OH-terminated amorphous HfO2 (6.7 OH nm⁻²), reaction SiMe3(NMe2) → SiMe3* + NMe2* (with further changes of bonds; SiMe3(NMe2) = (dimethylamino)trimethylsilane), in-plane cell area 1.19 nm², pressure of the gas 10 Pa | transition-state theory on optB88-vdW//r2SCAN+rVV10 (remark: r2SCAN+rVV10 missed its lab check on sticking probabilities; one patch of a glass that a learned potential made; other bonds change too; the product can fall back, so it assumes a further step that takes 1 s; with estimated vibrations) | log10 of net reaction events per site per second at 150 °C, disregarding competing reactions: -8.5 | log10 of net reaction events per site per second at 250 °C, disregarding competing reactions: -7.5 | log10 of net reaction events per site per second at 350 °C, disregarding competing reactions: -6.9 | log10 of net reaction events per site per second at 450 °C, disregarding competing reactions: -7.2
OH-terminated amorphous TiO2 (4.1 OH nm⁻²), reaction O-[C4H12NSi]* + TiCl4 → O-TiCl3* + [C4H12NSi]Cl* at a full inhibitor layer of bis(dimethylamino)dimethylsilane (bound by SiMe2(NMe2)2 + H* → SiC4H12N* + C2H7N; 2.0 per nm²), in-plane cell area 1.46 nm², pressure of the gas 10 Pa | transition-state theory on HSE06-D3(BJ)//r2SCAN+rVV10 (remark: not checked against measurements; one patch of a glass that a learned potential made; the product can fall back, so it assumes a further step that takes 1 s; with estimated vibrations) | log10 of net reaction events per site per second at 150 °C, disregarding competing reactions: -5.6 | log10 of net reaction events per site per second at 250 °C, disregarding competing reactions: -7.2 | log10 of net reaction events per site per second at 350 °C, disregarding competing reactions: -8.2